NaFeO2 (R-3m): calculated and measured properties

### Lattice constant c
| source | value | notes |
|---|---|---|
| DFT (LDA) | 15.22 Å | calculated |
| expt. | 15.96 Å | F5_1 type |

### Lattice constant a
| source | value | notes |
|---|---|---|
| DFT (LDA) | 2.855 Å | calculated |
| expt. | 3.03 Å | F5_1 type |